CH3C(CH2)CH2* → TMM* + H* on the Ru(10-11) surface, tmm: trimethylenemethane by rev-vdW-DF2 (remark: not checked against measurements) → surface reaction energy ΔE, each adsorbate in its own cell -0.40 eV
decomposition of surface-bound NH3 to surface-bound NH2 and H on Mo(110) with 1.8 coadsorbed CH2CHCH2 per nm², 1.12 nm² surface supercell by optB88-vdW//rev-vdW-DF2 (remark: not checked against measurements) → surface reaction energy ΔE, each adsorbate in its own cell -0.98 eV
methylated a-SiO2 representing SiOCH, with surface densities of 2.8 nm⁻² for Si-CH3 and 1.4 nm⁻² for OH, reaction O-H* + RuCp2 → O-Ru(C5H5)* + CpH (RuCp2 = bis(cyclopentadienyl)ruthenium), 1.45 nm² surface unit cell by ωB97M-V//r2SCAN+rVV10 (remark: not checked against measurements; one patch of a glass that a learned potential made; the slab may have a lower form) → energy of the adsorbed products relative to the separated reactants 0.70 eV, energy of the separated products relative to the separated reactants 2.09 eV, desorption energy of the gaseous by-product 1.39 eV
reaction Ir(acac)(CO)2* → Ir(CH3C(O)CC(CH3)O)(CO)2* + H* on Ir(211), acac: acetylacetonate by optB88-vdW//rev-vdW-DF2 (remark: this method puts whole depositions too far uphill) → surface reaction energy ΔE, each adsorbate in its own cell -0.38 eV
BHN(CH3)2(ads) → N(CH3)2(ads) + BH(ads) on W(110) by rev-vdW-DF2 (remark: not checked against measurements) → surface reaction energy ΔE, each adsorbate in its own cell 0.34 eV
the reaction cyclo[CH(O)CHCHCHCH]* → CHCHCHCHCHO* on Rh(111) by rev-vdW-DF2 (remark: not checked against measurements) → surface reaction energy ΔE, each adsorbate in its own cell -0.40 eV
formation of 2 nitrogen adatoms from adsorbed N2 on silicon-terminated tetragonal MoSi2(112) by r2SCAN+rVV10//rev-vdW-DF2 (remark: not checked against measurements; the surface itself rearranges) → surface reaction energy ΔE, each adsorbate in its own cell -1.93 eV